cubic cadmium fluoride, +0.8% isotropic strain within the (111) plane by DFT-PBE -> lattice parameter a 5.501 Å, ρ_calc 6.003 g/cm^3, mean nearest-neighbour distance 2.357 Å, minimum first-shell distance around F 2.357 Å, d_max from F to its first coordination shell 2.390 Å, strain along the (111) plane normal -1.089 % [experiment: unstrained CdF2 (Fm-3m): density = 6.33 g/cm³ (298 K); unstrained CdF2 (fluorite, Fm-3m): a = 5.4 Å (298 K)]